First-principles data

Formula & Space group & Method & Theoretical least direct gap by G0W0 with spin-orbit coupling [eV] & Theoretical excess of the least direct gap over the band gap by G0W0 with spin-orbit coupling [eV] \\
\hline
ZrGe$_{8}$Si$_{3}$Se$_{24}$ & P1 & G₀W₀@r2SCAN (with r2SCAN's spin-orbit coupling added) & 2.65 & 0.08 \\